Simulation summary

compound; space group; system; method; result
Cd2SeTe; R3m, No. 160; uniaxial [0001] strain of +2%, laterally clamped; CHGNet 0.3.0+D3(BJ) (machine-learned potential); "energy relative to the unstrained cell 2.155 meV/atom; uniaxial stress, positive in tension 1.072 GPa"
ZnPdLu2O6; R-3, No. 148; -; PBEsol; elastic Debye temperature 338.1 K
A15 Cr3Ge; -; (111)-plane biaxial strain: -1.5%; WC; density of states within about 0.2 eV of the Fermi level 0.748 states/eV per atom
Al5P3Sb2; R3m, No. 160; (10-10)-plane biaxial strain: -4.5%; PBEsol; lowest optical phonon at the zone centre (negative if imaginary) 29.34 cm⁻¹
PdRh; P-6m2, No. 187; -; PET-OMat-S (machine-learned potential); volume 14.7 Å³/atom
HgCd4SeTe4; I-4m2, No. 119; -; PET-OMAD-S (machine-learned potential); bulk modulus 42 GPa
KCaScF6; P-6; -; PBEsol; "lowest optical phonon at the zone centre (negative if imaginary) 75.04 cm⁻¹; mean electronic relative permittivity 2.621; long-wavelength refractive index (mean over directions) 1.619; birefringence (extraordinary less ordinary index) 0.041"
CaSr2BaTe4; P2/m, No. 10; -; r²SCAN; volume 38.1 Å³/atom
monoclinic wolframite scandium niobate; -; (001)-plane biaxial strain: +3%; r²SCAN+D3(BJ); "lowest optical phonon at the zone centre (negative if imaginary) 129.8 cm⁻¹; mean electronic relative permittivity 4.946; long-wavelength refractive index (mean over directions) 2.224"
Al2CrMn3B4; Cm, No. 8; -; PET-OMat-S (machine-learned potential); bulk modulus 214 GPa
Pt3Ru6NbTa2; C2/m, No. 12; at a pressure of 4 GPa; r²SCAN; lowest optical phonon at the zone centre (negative if imaginary) 97.05 cm⁻¹
HfTi2SnC4; P3m1; -; SevenNet-0 (machine-learned potential); "elastic constant C44 45.11 GPa; Poisson's ratio (Hill average) 0.372; longitudinal speed of sound in a polycrystal 5.464 km/s; transverse speed of sound in a polycrystal 2.469 km/s; elastic Debye temperature 339.8 K"